Compound  Space group  System  Functional  Calculated E_gap [eV]
KAu2Sb  P4/nmm  -  r²SCAN+rVV10  0.59
InBa3S4Cl  I4/mcm  -  HSE06  3.85
RbSrAs  P4/nmm  start: HSE06  GW (G₀W₀@HSE06)  2.15
Li4CaAs2  P63/mmc  -  HSE06  1.31
ScLiSe2  C2/m  -  HSE06  1.43
LuOF (lutetium oxyfluoride)  R-3m  -  HSE06  6.94
YCa2SbO6  P2_1/c  -  r2SCAN  4.72
FeAg3Cl6  R3  -  r²SCAN+rVV10  0.72